Ni₅Pt₅Co₂Fe₄ (Amm2), Pd dopant on a Pt site (next to 2 Co, 4 Fe, 2 Ni and 4 Pt), on 1 of 10 sublattice sites
functional: DFT-PBEsol
substitutional energy: 0.22 eV

MnGaIn (Amm2)
functional: DFT-HSE06
net spin moment: 1.26 μ_B/atom

WV₃Zr₂ (R3̄m), neutral vanadium on the W site, vs. pure elements, 24 atoms/cell
functional: DFT-PBEsol
formation energy E_f: 0.47 eV

ScSbSeTe₂ (P1), neutral Te on the Sb site (site 2 of 3), 30-atom simulation cell
functional: HSE06+D3(BJ)
theoretical max. energy gap near EF: 0.643 eV
theoretical energy gap between occupied and unoccupied states: 0.000 eV